[Ga(OH)2(H2O)4]+ (solvent: water), octahedrally coordinated, singlet spin state by ωB97M-V/SMD//B3LYP-D4 with no outer waters => lowest Ga–OH Wiberg bond index 0.65, WBI_max(Ga–OH) 0.66, lowest Wiberg index between gallium and an aqua ligand 0.31, largest Ga–O(water) Wiberg bond index 0.32